We ran r²SCAN on Ag$_2$Cu$_3$In(010) in Cm (6.1 Å slab) and found that its density of states within about 0.2 eV of the Fermi level is 0.327 states/eV per atom. When SnSO$_5$ in C2/c is calculated with MACE-MPA-0 (machine-learned potential), the bulk modulus is 59 GPa. We ran HSE06 on Al$_{\mathrm{Sn}}$ (site 2 of 3) in Pb$_2$Sn$_3$HgS$_6$ in P1 (substituted fraction x = 1/9) and found that its calculated gap between filled and empty levels is 0.000 eV. When In2GaAlP2As2 in C2 is calculated with PBEsol, the calculated band gap is 0.8 eV.